First-principles data

Calculations on a surface Ga atom (bonded to 3 O, and to O of the adsorbate; 0.2 Å below the adsorbate-free surface's top heavy atom; one of 2 alike) beside intact adsorbed Mo(CO)6 on clean β-Ga₂O₃(010) slab (coverage 0.73 per nm²) with HSE06 ΔSCF on r²SCAN+rVV10 geometries (remark: its lab check passed, but had no case like this; the surface is metastable, as it has a lower form) yield a core-level Ga 2p3/2 binding-energy shift (relative to the substrate's own line) of -0.06 eV. Calculations on a surface Ga atom (bonded to 3 N, and to I of the adsorbate; level with the adsorbate-free surface's top heavy atom) beside reacted SiH2I2 (split into H2ISi (on Ga and N) and I (on Ga)) on bare GaN(10-10) (coverage 1.01 per nm²) with r²SCAN ΔSCF on r²SCAN+rVV10 geometries (remark: its lab check passed, but had no case like this; other products may be lower) yield a core-level Ga 2p3/2 binding-energy shift (relative to the substrate's own line) of 0.89 eV, an initial-state part of the Ga 2p3/2 shift (relative to the substrate's own line) of 0.89 eV and a final-state (screening) part of the Ga 2p3/2 shift (relative to the substrate's own line) of 0.00 eV.